DFT results

[HSE06] LaYGaAl (No. 216), neutral V_Al, 32-site supercell: density of electronic states g(E) within roughly 0.4 eV on either side of the Fermi level = 0.406 states/eV per atom
[PBEsol] Zr₂Ta₂NbFe (No. 12): density of electronic states g(E) within roughly 0.4 eV on either side of the Fermi level = 0.874 states/eV per atom, formation energy referenced to the R-3m phases of Zr₂Nb₃Fe and Zr₂Ta₃Fe = 0.309 meV per atom
[r²SCAN] Ag₄Al₃ (No. 71): density of electronic states g(E) within roughly 0.4 eV on either side of the Fermi level = 0.252 states/eV per atom
[LDA] CaZnSi (No. 194), Li_Zn, 1 of 8 replaced: density of electronic states g(E) within roughly 0.4 eV on either side of the Fermi level = 0.263 states/eV per atom